DFT results

| compound | space group | system | method | remark | result |
|---|---|---|---|---|---|
| SrLaNO | R3m | - | DFT (PBEsol) | - | formation energy from the elements -2.10 eV per atom |
| BaSr2CaIr4 | Pm | 1 + 1 superlattice | PET-OMAD-S (machine-learned potential) | - | G_Hill 23.86 GPa; Young's modulus E in the Hill approximation 63.79 GPa; maximum zone-centre vibrational frequency of the computational cell 279.4 cm⁻¹; polycrystalline Poisson's ratio ν (Hill average) 0.337; longitudinal wave velocity of the polycrystalline aggregate 3.352 km/s; v_t (polycrystal) 1.664 km/s |
| HfTiO | P2/c | 2 + 2 superlattice | DFT (LDA) | doubtful: it includes the strain energy of another functional's geometry | formation energy from the elements -2.02 eV per atom |
| Mn2FeAl | P4/mmm | - | AM05 | - | magnetization M 1.36 Bohr magnetons per atom |
| hexagonal Gd2O3 | - | - | PBEsol+SOC | - | largest on-site spin moment 6.736 μB; maximum absolute local orbital moment 0.016 μB |
| Co2FeNi2Pt | Cm, no. 8 | SL with (m, n) = (2, 2) | DFT (PBEsol) | - | ρ 11.82 g/cc; mean nearest-neighbour (NN) spacing 2.472 Å; a 10.68 Å; cell length b 3.574 Å; unit cell dimension c 7.154 Å; conventional unit cell angle β 90.00 deg |
| alpha-AgGaO2 | R-3m, no. 166 | - | r²SCAN+D4 | - | electron effective mass m* 0.35 m_e |
| AuCuSn2U2 | P-6m2, no. 187 | SL with (m, n) = (1, 1) | DFT (PBEsol) | - | ρ 13.40 g/cc; mean nearest-neighbour (NN) spacing 2.760 Å; a 4.916 Å; unit cell dimension c 5.766 Å; mean separation ⟨d⟩ between copper and its 11 closest neighbors 3.001 Å; mean separation ⟨d⟩ between gold and its 11 closest neighbors 3.070 Å |
| Cu2Ir4TiZr | P4/mmm, no. 123 | SL with (m, n) = (2, 2) | DFT (r2SCAN) | - | mean atomic volume 14.4 Å³ per atom |
| Fe3Hf4Ir | P4/mmm, no. 123 | - | DFT (LDA) | - | elastic stiffness constant C13 175.7 GPa; elastic stiffness constant C33 282.5 GPa; elastic stiffness constant C44 64.14 GPa; maximum zone-centre vibrational frequency of the computational cell 227.7 cm⁻¹; largest on-site spin moment 0.418 μB; spin-orbit-induced magnetic anisotropy energy (positive for an easy axis) 0.001 meV atom⁻¹ |
| AgCdCuSe4Sn | I-4, no. 82 | - | MACE-MPA-0 (machine-learned potential) | - | K_0 44 GPa |
| ordered AlSb0.5As0.5 | P-42_1m, no. 113 | SL with (m, n) = (2, 2) | DFT (PBEsol) | doubtful | ε(0) 12.3 |